According to PBEsol ΔSCF on r2SCAN+rVV10 geometries, a C atom (in C5H16NSi, which has no bond to the surface; bonded to 3 H and N; one of 2 alike) of reacted SiMe3(NMe2) (turned into C5H16NSi (with H from the slab, with no bond to the surface)) on α-quartz SiO2(10-10) with 7.6 vicinal silanols per nm² (coverage 0.76 per nm²) (remark: not checked against measurements; other products may be lower) has a shift in carbon 1s binding energy from its value for C bonded to 3 H and one N in N,N-dimethyltrimethylsilylamine vapour of 0.91 eV.
At the HSE06 ΔSCF on r2SCAN+rVV10 geometries level, a C atom (bonded to N and 2 C; one of 2 alike) of intact adsorbed benzotriazole on fluorinated monoclinic HfO2(-111) surface (18.3 F/nm²) (surface coverage 0.76 nm⁻²) (remark: not checked against measurements; the surface is metastable, as it has a lower form; a bond of the surface opens) shows a core-level C 1s binding-energy shift (relative to C bonded to N and 2 C in gaseous benzotriazole, a mean over 2 such atoms) of 1.29 eV.
At the HSE06 level, Y on Hf's site next to a vacancy of O in HfSiO4 (I41/amd) (in its lowest form at each charge) (remark: the pair may not be bound; not checked against measurements) shows a relaxation volume for q = -2, EF at the VBM of 7.0 Å3 and a defect relaxation volume in charge state -2 at EF = E_CBM of -0.9 Å3.
According to HSE06+D3(BJ)//r2SCAN+rVV10, Cu_2 on clean Ge(100)-p(2×2) with buckled dimers (most favorable adsorption geometry found, cluster unreacted with the surface) (remark: the same calculation in r2SCAN+rVV10 missed its lab check; an atom lies within the surface; the lowest form lies wholly beneath the top layer) has an energy gain per atom on clustering of isolated adatoms (positive if clustering is favourable) of 0.15 eV and a single-atom removal energy, referenced to an isolated adatom on the surface of 0.30 eV.